{"formula": "monoclinic ZrO₂", "sg": "P2₁/c", "case": "defect pair of F on the O site and Ca on the Zr site, charge 0, spin 1/2, on the O site with 3 Zr at a mean 2.09 Å, about C1 symmetry, nucleus: Zr with 7 O at 2.05 to 2.27 Å, 3.24 Å from the atom with the most spin", "xc": "r²SCAN on HSE06 geometries", "remark": "this charge is never the stable one; the isotropic part is numerically unsure by about 3 MHz; the isotropic part lacks core polarization; in a test radical the isotropic part was over 25% off the all-electron value", "⁹¹Zr Fermi contact term A_iso [MHz]": 3.69}
{"formula": "ordered Hf₀.₅Zr₀.₅O₂", "sg": "Pc", "case": "Cr on the Hf site, polar orthorhombic phase, Hf and Zr in alternate (001) planes, charge -2, spin 2, about C1 symmetry, nucleus: Zr with 7 O at 2.05 to 2.24 Å, 3.39 Å from the atom with the most spin", "xc": "r²SCAN on HSE06 geometries", "remark": "hardly checked against measurements for such a metal; the isotropic part is numerically unsure by about 3 MHz; the isotropic part lacks core polarization; in a test radical the isotropic part was over 25% off the all-electron value", "⁹¹Zr Fermi contact term A_iso [MHz]": -0.57}